First-principles data

* SiO2 film on the Si(001) substrate in model 3, Si atom (bonded to 2 O at 1.64 to 1.92 Å and 2 Si at 2.35 to 2.38 Å; 4.1 Å from the defect's centre; 0.9 Å into the Si from the interface) at a Si vacancy (charge 0; 0.6 Å into the Si from the interface) in a stack: PBEsol ΔSCF on HSE06 geometries (remark: atoms' shifts narrowly missed their lab check; one small model of the interface; includes a wider rearrangement of the stack; atoms move off their sites; the frozen core made Si's shifts 12% too large in test molecules) core-level Si 2p binding-energy shift (relative to the mean line inside the Si without the defect) 1.96 eV, initial-state part of the Si 2p shift (relative to the mean line inside the Si without the defect) 1.53 eV, final-state (screening) part of the Si 2p shift (relative to the mean line inside the Si without the defect) 0.43 eV